Calculated properties

## TiPdNiSn in F-43m, (110) face, slab thickness = 11.0 Å
HSE06 hybrid DFT results
theoretical band gap: 0.0 eV

## Ca2Zn4AlSn3 in C222
r2SCAN meta-GGA results
remark: doubtful
energy of mixing from CaZn2Al2 and CaZn2Sn2 in the I4/mmm structure: 6.658 meV/atom

## V7Pt in I4/mmm, (100) surface, 4.2 Å film
r2SCAN meta-GGA results
work function: 4.6 eV

## Co2AgAl in P-6m2, (11-20) face, slab thickness = 4.0 Å
HSE06 hybrid DFT results
remark: doubtful: the run may have ended in a false, metastable or unconverged electronic or spin state
net moment: 1.0 μB/atom

## EuRhSi3 in I4mm
PBEsol+SOC results
net moment: 1.3 μB/atom

## Rb2K2AuBr2Cl in P2/m
DFT-LDA results
energy of formation: -1.6 eV/atom

## Pb2CdSSe2 in I4mm, (100) face, slab thickness = 8.4 Å
HSE06 hybrid DFT results
mean distance to the nearest neighbour: 2.718 Å
distance between the film's outermost nuclei: 7.238 Å
shortest distance between two atoms: 2.511 Å

## LiNi2Si, slab model of the (110) surface, ~10 Å thick, outermost Li replaced by Cu
rMS-RPBEl results
work function: 4.9 eV

## LaAu2 in Imma, (110) face, slab thickness = 9.8 Å
MS-PBEl results
density of states within about 0.2 eV of the Fermi level: 0.681 states/eV per atom

## Mo12Ir2PtAl in Pmm2
vdW-DF2 results
density of states within about 0.4 eV of the Fermi level: 0.910 states/eV per atom

## Y3Fe8Ni in R-3m
DFT (PBEsol) results
density of states within about 0.4 eV of the Fermi level: 1.045 states/eV per atom
spin polarisation near the Fermi level: -24.23 %
largest spin moment on one atom: 2.269 μB

## La2Pd4InSi3 in P-4m2, H(i) (q = 0), supercell of 30 atoms
r2SCAN-L results
density of states within about 0.4 eV of the Fermi level: 0.531 states/eV per atom

## CsLaPbF6 in P3
r2SCAN meta-GGA results
lattice constant a: 6.810 Å
lattice constant c: 3.838 Å

## AuSnAs in P3m1, Al(Sn), site fraction 1/9
BEEF-vdW results
remark: doubtful: it includes the strain energy of another functional's geometry
substitution energy: -0.3 eV

## Ag6ZnSn2 in Immm, Zn(Ag) (q = 0) (11-fold site), supercell of 27 atoms
r2SCAN+rVV10 results
density of states within about 0.4 eV of the Fermi level: 0.293 states/eV per atom

## CaMgGa2Al in I-4m2, (100) surface, 10.6 Å film
r2SCAN+rVV10 results
density of states within about 0.2 eV of the Fermi level: 0.355 states/eV per atom

## RbNaCdO2 in C2/c
SevenNet-0 (machine-learned potential) results
bulk modulus: 41 GPa

## ilmenite-type ZnSiO3
GLLB-SC results
theoretical band gap: 6.5 eV

## Ag4Cu3 in C2/m
r2SCAN+D4 results
energy of formation: 0.1 eV/atom

## KTlCl2 in P4/mmm
HSE06 hybrid DFT results
theoretical widest gap near the Fermi level: 2.954 eV
theoretical gap between filled and empty levels: 2.954 eV

## Fe in Fm-3m, (111) face, slab thickness = 11.8 Å
DFT (PBEsol) results
remark: doubtful
density of states within about 0.2 eV of the Fermi level: 1.601 states/eV per atom
spin polarisation near the Fermi level: 1.81 %
largest spin moment on one atom: 1.413 μB

## Ca2RhPdN in P4/mmm, C(N), site fraction 1/6
PBEsol+DMFT results
largest lasting moment of a d shell in the paramagnet: 0.112 μB
largest instantaneous moment of a d shell: 1.189 μB

## Hg2Zn2S3Te in P3m1, (11-20) face, slab thickness = 6.1 Å
HISS results
theoretical band gap: 2.5 eV

## Tl2Se3 in P-1, As(Se) (site 2 of 2), site fraction 1/18
DFT (PBEsol) results
remark: doubtful
net spin moment of the cell: 0.120 μB
largest spin moment on one atom: 0.018 μB